Within r2SCAN, ZrTe (P-6m2) (partner: sapphire(0001), face: (1 0 0)) is found to have a work of adhesion on sapphire(0001) (r2SCAN) of 1.73 J m⁻² and a W_ad/W_coh on α-Al2O3(0001) (r2SCAN) of 0.67.
Pd3Pt4Al (I4/mmm) was studied in r2SCAN, where its work of adhesion on sapphire(0001) (r2SCAN) equals 1.03 J m⁻² and its W_ad/W_coh on α-Al2O3(0001) (r2SCAN) equals 0.28.
HfCuSi2 (P4/nmm) was studied in r2SCAN, where its work of adhesion on sapphire(0001) (r2SCAN) equals 1.04 J m⁻².
MoSi (P213) was studied in r2SCAN, where its work of adhesion on sapphire(0001) (r2SCAN) equals 0.93 J m⁻², its specific interfacial energy with the (0001) face of α-alumina calculated using r2SCAN equals 3.24 J m⁻² and its W_ad/W_coh on α-Al2O3(0001) (r2SCAN) equals 0.20.
Ba7Bi3O2 (I4/mmm) was studied in r2SCAN, where its work of adhesion on sapphire(0001) (r2SCAN) equals 1.82 J m⁻².